{"formula": "3C-SiC", "sg": "F-43m", "case": "Mg on Si's site", "xc": "r2SCAN meta-GGA", "d_min(Mg–C), q = -1 [Å]": 2.06, "off-centre displacement of the Mg atom at charge -1 [Å]": 0.03}
{"formula": "carbon", "sg": "Fd-3m", "case": "Mg interstitial (Mg_{i})", "xc": "HSE06 hybrid DFT", "d_min(Mg–C), q = +2 [Å]": 1.72, "d_min(Mg–C), q = +1 [Å]": 1.72, "d_min(Mg–C), q = 0 [Å]": 1.71}